When the reaction SiIOH* → OH* + SiI* on Si-terminated Mo5Si3(110) is calculated with harmonic transition-state theory on RPBE//rev-vdW-DF2 (remark: the barrier may be too low, as DFT didn't follow the whole path), the log10 of the forward rate constant in s⁻¹ at 200 °C is 2.8, the log10 of the forward rate constant in s⁻¹ at 300 °C is 4.4, the log10 of the forward rate constant in s⁻¹ at 400 °C is 5.6 and the log10 of the backward rate constant in site⁻¹ s⁻¹ at 300 °C and unit coverages is 6.8. When N on O's site next to Sr on Hf's site in monoclinic HfO2 (space group P21/c) (charge -1, on the O site with 3 Hf at 2.04 to 2.14 Å, atom: Hf with 6 O at 1.96 to 2.40 Å and 1 N at 2.10 Å, 2.1 Å from the defect) is calculated with PBEsol ΔSCF on r²SCAN geometries (remark: such values missed their lab check, which had only other elements; the frozen core may make Hf's shifts 10 to 20% too large), the Hf 4f core-level shift relative to the perfect crystal is -0.60 eV. When N in an interstitial position in alpha-alumina (space group R-3c) (defect charge +3, conc. 1E20 cm-3, temp. 300 K, relaxation-time approx., w/o free-carrier scattering) is calculated with PBEsol (partly with r²SCAN force constants) + T-matrix and Boltzmann transport (remark: the same calculation in r2SCAN missed its lab check on dopants that give free carriers; the defect's scattering is probably a little low), the phonon frequency at 50% cumulative lattice thermal conductivity is 3.7 THz and the Λph at 50% cumulative κph is 68 nm. When O3 on C-type (bixbyite) Y2O3(111) after fluorination to 9.3 F per square nanometre (not dissociated, surface concentration 0.52E14 cm-2) is calculated with HSE06-D3//r²SCAN+rVV10 (remark: not checked against measurements; its spin isn't that in which it was relaxed; the program warned about an electronic state; the gap nearly closes, so it's sensitive to the cell and method; one of several forms of this termination), the Ead (negative values indicate attraction to the surface) is -0.15 eV. When Mg on Si's site next to Ti on Si's site in 4H-SiC (space group P63mc) (on the quasi-cubic site of Si and the quasi-cubic site of Si, net spin 1 μB at charge -1 and 0 μB at charge -2) is calculated with DD-r²SCAN (remark: such values missed their lab check), the vertical PL energy, conduction band electron captured by the defect at q = -1 is 1.81 eV, the vertical photoionization energy for electron emission from charge state -2 is 2.59 eV, the vertical PL energy, valence band hole captured by the defect at q = -2 is 0.91 eV and the vertical hole photoionization energy of the defect in charge state -1 is 1.69 eV. When an H that isn't a hydroxyl's at an O vacancy holding one H (charge 0; with one electron trapped on metals) in amorphous Ga2O3 is calculated with HSE06 on r²SCAN geometries (remark: not checked against measurements; a learned potential made the glass; such forms are almost never the stable ones; some sites may ionize in a larger cell), the ¹H hyperfine Fermi contact term (33-site average) is 60 MHz, the lowest ¹H A_iso among 33 sites is -40 MHz, the highest ¹H isotropic hyperfine coupling A_iso among 33 sites is 299 MHz, the ¹H isotropic HFCC std. dev. (1σ, 33 sites) is 77 MHz, the isotropic ¹H hyperfine coupling, mean over the 11 sites where it's bonded to 1 Ga is 78 MHz and the isotropic ¹H hyperfine coupling, mean over the 19 sites where it's bonded to 2 Ga is 46 MHz. When the band of the bend of OH bonded to two Zr (mixed with the antisymmetric Zr-O stretch of OH bonded to two Zr; symmetric Zr-O stretch of OH bonded to two Zr; the 4th highest in wavenumber of 4 such; 5 modes per cell) on hydroxylated monoclinic ZrO2(001) (bridging OH density 7.5 nm⁻²) (A_cell = 1.1 nm²) is calculated with rev-vdW-DF2 (remark: not checked against measurements; less sure, as it couples to atoms that were held), the IR intensity per cell with the field normal to the surface is 1.3 km/mol. We ran DFT-r2SCAN on a Ga atom (bonded to 4 O; 2.54 Å from the defect) at interstitial H (charge -1; as a hydroxyl; nearest metals Ga at 2.5 Å, Zn at 2.5 Å, Ga at 2.5 Å, Ga at 2.5 Å and Ga at 2.7 Å) in a-InGaZnO (In:Ga:Zn = 1:4:1) (remark: not checked against measurements; a learned potential made the glass; metals trap two of the electrons, and in HSE06 such forms are almost never as stable as charge +1; includes a lasting rearrangement of the glass; without the cell's charged background, about 0.2 eV higher per unit of positive charge; with the core hole its sign may differ) and found that its initial-state ΔBE(Ga 1s) vs. the Ga mean in the defect-free film is 0.13 eV and its initial-state Ga 1s core-level binding energy shift relative to the same atom in the defect-free structure is 0.00 eV. When Ni(CH3N(CH3)CH2CHN(CH3)CH3) adsorbed on Al-terminated NiAl(100) is calculated with RPBE//rev-vdW-DF2 (remark: the same calculation in rev-vdW-DF2 missed its lab check), the formation energy (reference phases: Ni(s), CH4(g), NH3(g), H2(g)) is 6.46 eV. We ran RPBE on zirconium solute on a cobalt site at an edge ⟨a⟩ dislocation on the basal plane of cobalt (space group P63/mmc) (slip vector 1/3⟨11-20⟩, slip plane (0001), line sense along ⟨1-100⟩, linear defect density 1 per 8.7 Å) and found that its Zr nearest-neighbour distance in bulk is 2.62 Å, its Lowdin charge of Zr, bulk is -0.28 e and its Hirshfeld-projected atomic moment of zirconium at a bulk site, away from the dislocation is 0.43 μ_B. When a Ni–Sn defect pair (Ni(i)–Sn(Si)) in diamond cubic silicon (space group Fd-3m) (total magnetic moment 1 μB for q = +1 and 0 μB for q = 0) is calculated with HISS (remark: the pair isn't bound at some charges; such values missed their lab check), the full width at half maximum of the emission band at 0 K for electron capture at charge +1 is 0.12 eV and the full width at half maximum of the emission band at 0 K for hole capture at charge 0 is 0.13 eV. We ran r²SCAN+rVV10 on rescaled r²SCAN geometries on S(i) migration in tantalum nitride (space group P-62m) (stable configuration: substitutional S on the N sublattice plus the ejected N atom) (remark: not checked against measurements; the small cell strains the interstitial, raising its energy; the small cell strains the saddle, raising its energy; a lower path may have been missed) and found that its classical energy barrier to three-dimensional migration (no ZPE) is 5.43 eV and its migration energy Em for three-dimensional diffusion including r2SCAN ZPE is 5.41 eV.